{"compound": "amorphous Ga-Zn oxide (Ga:Zn = 5:1)", "system": "Ga atom (bonded to 5 O; 3.38 Å from the defect) at an O vacancy with one H 4.0 Å away (charge +1; as H on metal; the missing O was bonded to 3 Ga; the metals nearest to the vacant site are Ga at 1.7 Å, Ga at 2.1 Å, Ga at 2.4 Å, Ga at 3.0 Å and Ga at 3.4 Å)", "method": "HSE06 on r²SCAN geometries", "remark": "such values missed their lab check; a learned potential made the glass; includes a lasting rearrangement of the glass", "C_Q (e²qQ/h) of ⁷¹Ga [MHz]": -14.2}
{"compound": "amorphous indium-gallium oxide (1:2 In:Ga)", "system": "Ga atom (bonded to 4 O; 3.56 Å from the defect) at interstitial H (charge +1; as a hydroxyl; nearest metals Ga at 2.6 Å, Ga at 2.6 Å, Ga at 2.7 Å, Ga at 3.1 Å and In at 3.3 Å)", "method": "HSE06 on r²SCAN geometries", "remark": "such values missed their lab check; a learned potential made the glass; includes a lasting rearrangement of the glass", "C_Q (e²qQ/h) of ⁷¹Ga [MHz]": -13.1}
{"compound": "amorphous indium-gallium oxide (1:5 In:Ga)", "system": "Ga atom (bonded to 4 O; 2.55 Å from the defect) at interstitial H (charge +1; as a hydroxyl; nearest metals Ga at 2.4 Å, Ga at 2.5 Å, Ga at 2.6 Å, In at 2.8 Å and Ga at 2.8 Å)", "method": "LAK on r²SCAN geometries", "remark": "such values missed their lab check; a learned potential made the glass", "C_Q (e²qQ/h) of ⁷¹Ga [MHz]": 16.8}